Simulation summary

Q: What does r2SCAN+rVV10 give for orthorhombic Yb₂GeS₄ (space group Pnma)?
A: The formation energy is -1.60 eV per atom.

Q: What does rev-vdW-DF2 give for orthorhombic Nb₂PdSe₆ (space group Cmc2₁)?
A: The density is 6.28 g/cm³, the energy above competing phases is 9 meV/atom and the states at Fermi level is 0.22 per eV per atom.

Task: estimate the r²SCAN result for Mg2Ta2Mo3Si2N10 (space group R3m).
Answer: magnetic moment 0.00 μB per atom

Task: estimate the r²SCAN result for hexagonal AgAuAl₂O₄ (space group P6̄m2).
Answer: shear modulus 68 GPa and Young's modulus 182 GPa